Computed values

Q: What does DFT-LDA give for P substituting for Ge (site 6 of 6) in SnSi6CGe6 (Cm) (1 in 18)?
A: The mean density of states in a window of roughly ±0.4 eV centred on EF is 0.077 states/eV per atom.

Q: What does DFT (PBEsol) give for tetragonal ScZnIn2 (No. 123)?
A: The mean density of states in a window of roughly ±0.4 eV centred on EF is 0.389 states/eV per atom.

Q: What does r2SCAN meta-GGA give for a substitutional selenium impurity at the oxygen site in tetragonal Cu6ZnO8 (No. 139) (1 in 16)?
A: The mean density of states in a window of roughly ±0.4 eV centred on EF is 0.428 states/eV per atom.

Task: estimate the OFR2 result for cubic La6In2NO (No. 225).
Answer: mean density of states in a window of roughly ±0.4 eV centred on EF 0.560 states/eV per atom

Q: What does r2SCAN+D3(BJ) give for a neutral nitrogen vacancy (next to 1 Al and 5 Ta) in tetragonal Ta2MoAlN2 (No. 129) (48-atom cell)?
A: The mean density of states in a window of roughly ±0.4 eV centred on EF is 0.320 states/eV per atom.

Q: What does vdW-DF-cx give for Au3Sb2 (Ibam)?
A: The mean density of states in a window of roughly ±0.4 eV centred on EF is 0.415 states/eV per atom.

Q: What does DFT-LDA give for a neutral tin vacancy (site 3 of 6) in trigonal CoAu2Cu3Sn6 (No. 156) (36-atom cell)?
A: The mean density of states in a window of roughly ±0.4 eV centred on EF is 0.469 states/eV per atom.

Q: What does DFT (PBEsol) give for Zn substituting for In in Sc3Rh2In3 (P-62m) (1 in 9)?
A: The mean density of states in a window of roughly ±0.4 eV centred on EF is 0.621 states/eV per atom.

Task: estimate the N12 result for neutral aluminum on the silver site (next to 9 Ag and 3 Al) in monoclinic Ag3Al (No. 15) (32-atom cell).
Answer: mean density of states in a window of roughly ±0.4 eV centred on EF 0.272 states/eV per atom

Q: What does r2SCAN+SOC give for tetragonal La2Pt3InGe4 (No. 115)?
A: The mean density of states in a window of roughly ±0.4 eV centred on EF is 0.317 states/eV per atom.

Q: What does r2SCAN meta-GGA give for Ge3Si3C4 (C2)?
A: The mean density of states in a window of roughly ±0.4 eV centred on EF is 0.121 states/eV per atom.

Q: What does SCAN give for a neutral Nb vacancy in NbPdGe (P-62m) (27-atom cell)?
A: The mean density of states in a window of roughly ±0.4 eV centred on EF is 0.593 states/eV per atom.